monoclinic HfO2 (space group P21/c, No. 14), (N_i–Ta_Hf) defect complex, charge -3, spin 1/2, about C1 symmetry, nucleus: Hf with 7 O at 2.04 to 2.65 Å and 1 N at 2.14 Å, 3.02 Å from the atom with the most spin
functional: HSE06
remark: hardly checked against measurements for such a metal; the isotropic part lacks core polarization
¹⁷⁷Hf isotropic hyperfine parameter a_iso: -12.5 MHz
¹⁷⁷Hf anisotropic hyperfine parameter b (A∥ = a + 2b): -1.12 MHz